{"compound": "GaFe6Ge(001) surface", "space_group": "P4/mmm", "system": "top layer FeGe, then 2 Fe and, on the other side, top layer 2 Fe, then FeGa", "method": "r2SCAN", "mean surface energy [J/m²]": 2.08, "mean tensile surface stress averaged over directions [N/m]": 2.3}
{"compound": "Ru3Nb2Ge2(10-14) surface", "space_group": "R3m", "system": "top layer a half layer of Ru, then NbGe", "method": "r2SCAN", "mean surface energy [J/m²]": 2.55, "mean tensile surface stress averaged over directions [N/m]": 2.8}
{"compound": "A15 tungsten(100) surface", "system": "top layer 3 W, then W and, on the other side, top layer W, then 3 W", "method": "r2SCAN", "mean surface energy [J/m²]": 3.61, "mean tensile surface stress averaged over directions [N/m]": 3.9, "experiment": "W (Im-3m): mean surface energy = 2.9 J/m²"}
{"compound": "Sn3BaO4(10-10) surface", "space_group": "P-62c", "system": "top layer Sn, then 2 O and, on the other side, top layer Sn, then BaO", "method": "r2SCAN", "mean surface energy [J/m²]": 0.39, "mean tensile surface stress averaged over directions [N/m]": 0.1}
{"compound": "AuMn(100) surface", "space_group": "P4/mmm", "system": "top layer Mn, then Au and, on the other side, top layer Au, then Mn", "method": "r2SCAN", "mean surface energy [J/m²]": 1.50, "mean tensile surface stress averaged over directions [N/m]": 1.1}
{"compound": "SnCuSm(0001) surface", "space_group": "P6_3mc", "system": "top layer Cu, then Sn and, on the other side, top layer Sm, then Sn", "method": "r2SCAN", "mean surface energy [J/m²]": 1.49, "mean tensile surface stress averaged over directions [N/m]": 0.9}
{"compound": "cesium silver bismuth bromide double perovskite(100) surface", "system": "top layer AgBiBr4, then Cs2Br2 and, on the other side, top layer Cs2Br2, then AgBiBr4", "method": "r²SCAN+rVV10", "mean surface energy [J/m²]": 0.26, "mean tensile surface stress averaged over directions [N/m]": 0.3}
{"compound": "antiperovskite InSc3N(111) surface", "space_group": "Pm-3m", "system": "top layer N, then Sc3In and, on the other side, top layer Sc3In, then N", "method": "r2SCAN", "mean surface energy [J/m²]": 1.82, "mean tensile surface stress averaged over directions [N/m]": 0.2}
{"compound": "LaNi2Sn2", "space_group": "I4/mmm", "system": "(001) surface, ending in Sn over 2 Ni and, on the other side, ending in La over Sn", "method": "r2SCAN", "mean surface energy [J/m²]": 1.05, "mean tensile surface stress averaged over directions [N/m]": 0.1}
{"compound": "Ti2Ge3Si(010) surface", "space_group": "Pmma", "system": "top layer TiGeSi, then TiGe2 and, on the other side, top layer TiGe2, then TiGeSi", "method": "r2SCAN", "mean surface energy [J/m²]": 1.78, "mean tensile surface stress averaged over directions [N/m]": 1.6}
{"compound": "Ru7Co(10-10) surface", "space_group": "P-6m2", "system": "top layer 2 Ru, then 2 Ru and CoRu and, on the other side, top layer 2 Ru, then CoRu", "method": "r2SCAN", "mean surface energy [J/m²]": 2.93, "mean tensile surface stress averaged over directions [N/m]": 2.7}
{"compound": "CaLaCuAl7", "space_group": "P4mm", "system": "(001) surface, ending in half a plane of Ca over Cu and, on the other side, ending in half a plane of Ca over Al", "method": "r2SCAN", "mean surface energy [J/m²]": 1.28, "mean tensile surface stress averaged over directions [N/m]": 0.0}